the gas-phase protolysis TiCpCl3 + HCOOH → Ti(HCOO)Cl3 + CpH by PW6B95-D3(BJ)//ωB97X-D3(BJ) (remark: the same calculation in ωB97M-V missed its lab check on transition metals' reaction enthalpies) -> ΔH_rxn at 298 K 60.6 kJ/mol
the gas-phase ligand exchange ScBr3 + SiH2I2 → ScBr2I + SiH2BrI by PBE0-D3(BJ)//ωB97X-D3(BJ) (remark: not checked against measurements) -> ΔH_rxn at 298 K 3.2 kJ/mol
gas-phase formation of WO2(C2H5)Cl and Al(C2H5)2Cl from WO2Cl2 and Al(C2H5)3 via ligand exchange by PBE0-D3(BJ)//ωB97X-D3(BJ) (remark: not checked against measurements) -> ΔH_rxn at 298 K -66.3 kJ/mol
protolytic elimination of HCl from Mo(OH)3Cl + H2O to form Mo(OH)4 in the gas phase by PW6B95-D3(BJ)//ωB97X-D3(BJ) (remark: the same calculation in ωB97M-V missed its lab check on transition metals' reaction enthalpies) -> ΔH_rxn at 298 K 73.7 kJ/mol
the gas-phase protolysis RuCl4 + HBr → RuBrCl3 + HCl by CCSD(T)//ωB97X-D3(BJ) (remark: the same calculation in ωB97M-V missed its lab check on transition metals' reaction enthalpies; a ground state's spin is unsure) -> ΔH_rxn at 298 K -23.7 kJ/mol
the gas-phase protolysis PtClF(CO)2 + HF → PtF2(CO)2 + HCl by CCSD(T)//ωB97X-D3(BJ) (remark: the same calculation in ωB97M-V missed its lab check on transition metals' reaction enthalpies) -> ΔH_rxn at 298 K 68.8 kJ/mol
silyl-transfer reaction MoOCl3 + Si2Cl6 → MoO(SiCl3)Cl2 + SiCl4 in the gas phase by r2SCAN-D4//ωB97X-D3(BJ) (remark: not checked against measurements) -> ΔH_rxn at 298 K -21.3 kJ/mol
gas-phase abstraction process Al(CH3CH(CH3)O)(CH3)2 + Br → Al(CH3CH(CH2)O)(CH3)2 + HBr by PW6B95-D3(BJ)//ωB97X-D3(BJ) -> ΔH_rxn at 298 K 63.7 kJ/mol
gas-phase protolysis Mo((CH3)3CN)2Cl2 + CH3OH → Mo((CH3)3CN)2(CH3O)Cl + HCl by PBE0-D3(BJ)//ωB97X-D3(BJ) (remark: the same calculation in ωB97M-V missed its lab check on transition metals' reaction enthalpies) -> ΔH_rxn at 298 K 36.6 kJ/mol
protolytic elimination of HN(CH3)2 from SiH3N(CH3)2 + PH3 to form PH2SiH3 in the gas phase by PBE0-D3(BJ)//ωB97X-D3(BJ) -> ΔH_rxn at 298 K 21.6 kJ/mol
insertion reaction Ga(CH3)3 + SiHCl → Ga(SiHClCH3)(CH3)2 in the gas phase by PW6B95-D3(BJ)//ωB97X-D3(BJ) -> ΔH_rxn at 298 K -215.0 kJ/mol
gas-phase formation of TaHCl4 and GeH3Cl from TaCl5 and GeH4 via ligand exchange by PBE0-D3(BJ)//ωB97X-D3(BJ) (remark: not checked against measurements) -> ΔH_rxn at 298 K 55.1 kJ/mol